Computed values

Within hybrid DFT (HSE06), a vacancy–vacancy defect pair (V<sub>Al</sub>–V<sub>N</sub>) in AlN (charge +1, spin 1/2, about C1 symmetry, nucleus: N with 4 Al at 1.88 to 1.90 Å, 2.91 Å from the atom with the most spin, the lower in isotropic coupling's size of 2 such) is found to have an isotropic part of the nitrogen-14 hyperfine tensor of 3.48 MHz, a ¹⁴N dipolar HFCC A<sub>dip</sub> (A∥ = A<sub>iso</sub> + 2A_dip) of 1.82 MHz, a C<sub>Q</sub>(¹⁴N) of -0.09 MHz, a net unpaired spin inside the atomic Voronoi polyhedron of 0.030 electrons, a net s-electron spin within the atom's projector augmented-wave sphere of 0.002 electrons and a p contribution to the site's PAW-sphere spin magnetisation of 0.022 electrons.
An interstitial Ta atom in beta-Si<sub>3</sub>N<sub>4</sub> in P6<sub>3</sub>/m (charge +2, spin 3/2, about S6 symmetry, nucleus: N with 3 Si at 1.77 to 1.79 Å and 1 Ta at 2.37 Å, 2.37 Å from the atom with the most spin, mean of 6 alike) was studied in hybrid DFT (HSE06), where its isotropic part of the nitrogen-14 hyperfine tensor equals -0.66 MHz, its ¹⁴N dipolar HFCC A<sub>dip</sub> (A∥ = A<sub>iso</sub> + 2A_dip) equals -0.24 MHz, its C<sub>Q</sub>(¹⁴N) equals -1.19 MHz, its electric field gradient asymmetry parameter equals 0.22, its net unpaired spin inside the atomic Voronoi polyhedron equals 0.041 electrons and its net s-electron spin within the atom's projector augmented-wave sphere equals -0.001 electrons.
Within PBEsol on HSE06 geometries, a Ga antisite on the N site in GaN (charge 0, spin 1, about C3v symmetry, nucleus: N with 4 Ga at 1.92 to 1.97 Å, 3.39 Å from the atom with the most spin, mean of 3 alike) is found to have an isotropic part of the nitrogen-14 hyperfine tensor of 2.99 MHz, a ¹⁴N dipolar HFCC A<sub>dip</sub> (A∥ = A<sub>iso</sub> + 2A_dip) of 0.94 MHz and a net unpaired spin inside the atomic Voronoi polyhedron of 0.035 electrons.
A N-site vacancy in hexagonal BN (at the measured lattice, charge 0, spin 1/2, about Cs symmetry, nucleus: N with 3 B at 1.44 to 1.48 Å, 2.81 Å from the atom with the most spin, mean of 2 alike) was studied in PBEsol on HSE06 geometries, where its isotropic part of the nitrogen-14 hyperfine tensor equals -2.04 MHz, its ¹⁴N dipolar HFCC A<sub>dip</sub> (A∥ = A<sub>iso</sub> + 2A_dip) equals 0.30 MHz, its C<sub>Q</sub>(¹⁴N) equals 0.74 MHz and its net unpaired spin inside the atomic Voronoi polyhedron equals 0.006 electrons.
Within r2SCAN on HSE06 geometries, a vacancy of Si in Si2N2O in Cmc21 (charge +1, spin 1/2, about C1 symmetry, nucleus: N with 3 Si at 1.72 to 1.74 Å, 2.48 Å from the atom with the most spin) (remark: the state is in doubt; in a test radical the isotropic part was over 25% off the all-electron value) is found to have an isotropic part of the nitrogen-14 hyperfine tensor of 16.3 MHz and a ¹⁴N dipolar HFCC A<sub>dip</sub> (A∥ = A<sub>iso</sub> + 2A_dip) of 12.3 MHz.